Calculated properties

[SevenNet-0+D3(BJ) (machine-learned potential)] WSSe (space group P3m1), +1.6% biaxial strain in the (0001) plane: energy relative to the unstrained cell = 7.368 meV/atom, mean in-plane stress, positive in tension = 3.845 GPa